DFT results

trigonal InGa2Al3P6 (space group #157); TPSS; directionally averaged hole effective mass (harmonic mean) 0.323 m0
Sn3S2Se4 (space group Cm), sheet, 2 layers; DFT-PBEsol; directionally averaged hole effective mass (harmonic mean) 0.355 m0
trigonal Mg3Zn2CdTe6 (space group #157); RPBE+D3; directionally averaged hole effective mass (harmonic mean) 0.309 m0
cubic ordered Mg0.75Cd0.25O (space group #215); DFT (r2SCAN); directionally averaged hole effective mass (harmonic mean) 1.520 m0
orthorhombic HfSnGeSiO8 (space group #47); DFT-PBEsol; directionally averaged hole effective mass (harmonic mean) 1.855 m0
orthorhombic HfZr2GeO8 (space group #47); DFT-PBE; directionally averaged hole effective mass (harmonic mean) 2.040 m0
monoclinic ordered AlP0.25As0.75 (space group #6); DFT (r2SCAN); directionally averaged hole effective mass (harmonic mean) 0.350 m0; isotropic shear modulus μ (Hill approximation) 45.39 GPa; E_VRH 114.4 GPa; highest zone-center phonon frequency of the computed cell 411.3 cm⁻¹; νH 0.260; Vickers hardness HV from an empirical formula 6.854 GPa
AlIn2GaO6 (space group R3); DFT-PBE; directionally averaged hole effective mass (harmonic mean) 1.759 m0; In3GaO6–Al3GaO6 mixing energy (R3 endmembers as reference) 27.62 meV per atom